Task: estimate the DFT (PBE) result for La2SbBi (R-3m) (remark: doubtful: it includes the strain energy of another functional's geometry).
Answer: formation enthalpy -1.2 eV atom⁻¹

Q: What does DFT (PBE) give for ZrPtGe2 (Pmn2_1)?
A: The lattice parameter a is 4.111 Å, the lattice constant b is 6.286 Å, the lattice constant c is 5.614 Å, the ρ is 9.882 g/cm3, the mean NN distance is 2.613 Å and the minimum atomic pair distance r_min is 2.554 Å.

Task: estimate the MACE-MPA-0 (machine-learned potential) result for xenotime-type ScAsO4(110) (7.2 Å film).
Answer: surface formation energy 0.7 J m-2

Task: estimate the r2SCAN+rVV10 result for layered hexagonal AlN(10-10) (14.3 Å film).
Answer: VBM depth below vacuum 4.8 eV
When AlN (P63mc) is measured, the ionisation energy is 9.5 eV (air-exposed epitaxial film, unchanged after sputter and anneal, synchrotron ARUPS).

Q: What does MACE-MPA-0 (machine-learned potential) give for MnFeNi (I4mm) (remark: without LO-TO splitting)?
A: The highest Γ-point phonon frequency is 215 cm-1.

Q: What does DFT (PBE) give for BaNi2As2(001) (C2/m) (7.9 Å film)?
A: The surface formation energy is 0.6 J m-2.

Q: What does DFT-LDA give for Ta2NbC3(010) (Immm) (9.0 Å film)?
A: The electronic DOS in a window of about ±0.2 eV centered on the Fermi energy is 0.352 states/eV per atom.

Task: estimate the r2SCAN meta-GGA result for ScInAlN3 (P-3m1).
Answer: lattice parameter a 3.126 Å and lattice constant c 15.27 Å